{"formula": "rock-salt NaF", "sg": "Fm-3m", "case": "+1.5% shear strain between [001] and [110]", "xc": "PBE0@PBE", "theoretical smallest direct gap [eV]": 8.932, "expt.": "unstrained NaF (Fm-3m): band gap = 11.5 eV (approximate)"}
{"formula": "B1 Cr2 La1 O6", "sg": "R32, no. 155", "xc": "MACE-MPA-0 (machine-learned potential)", "remark": "not the ground state; without LO-TO splitting", "highest Γ-point phonon frequency [cm⁻¹]": 974}